Calculated properties

ordered Ba1.5Sr1.5OSe2 (space group C2, no. 5) | HSE06 hybrid DFT | calculated electronic band gap 2.65 eV
Ga4AlP4As (space group Imm2) | r2SCAN meta-GGA (remark: without LO-TO splitting) | ω_max(Γ) 456 cm⁻¹
K2PbSb2 (space group Ibam) | HISS | volume 42.0 A^3/atom
ordered BaYAs0.5P0.5 (space group Imma, no. 74) | r2SCAN meta-GGA | density of electronic states g(E) within roughly 0.4 eV on either side of the Fermi level 0.835 states/eV per atom